Compound	Space group	Theory	Volume [Å³/atom]
TiH2Br3	P63/mmc	r2SCAN+U+rVV10	24.3
Ca2LaPd2	P21/m	r2SCAN	28.4
K2(AsF6)F2	C2/m	r2SCAN	17.0
YPd2Ga	R-3m	r2SCAN	18.7
ordered Ba0.5Sr0.5Al2O4	P-31m	r2SCAN	13.6
C40H32N2O4	P-1	r2SCAN+rVV10	9.4
YbPd(CO3)2	P-1	r2SCAN	12.0
TiNi4Ir	F-43m	r2SCAN	11.8